DFT results

When Pt$_5$Ni$_3$ [Cmmm] is calculated with r2SCAN, the cell volume per atom is 13.8 Å3/atom.